With r²SCAN, we obtain for an O atom (bonded to 1 Ti at 1.95 Å and 2 Zr at 1.99 to 2.49 Å; 2.8 Å from the defect's centre; 2.0 Å into the monoclinic ZrO2(010) from the electrode's outer plane) at F on N's site (in the electrode's outer plane) in a stack of TiN(001)/m-ZrO₂(010)/TiN(001) (+5.5 O/nm²) (remark: one small model of the interface) a Bader partial charge q of oxygen (ground state) of -1.22 e and an electron gain Δn at the core-hole site (bands within ~1 eV of E_F) of 0.00.